{"formula": "hafnium lead carbide MAX phase (112̄0)", "case": "8.3-Å-thick slab", "xc": "DFT-r2SCAN", "calculated band gap [eV]": 0.00}